Simulation summary

2H-AgGaO$_{2}$(21$\bar{3}$0) surface, terminated by AgO$_{2}$ over 2 Ga, from the bulk band edges
functional: DFT (r2SCAN)
ionization energy: 5.5 eV

tetragonal BaCu$_{2}$O$_{2}$(101) surface (space group I4$_{1}$/amd), terminated by a half-occupied layer of Cu over BaO, from the bulk band edges
functional: DFT (r2SCAN)
ionization energy: 2.6 eV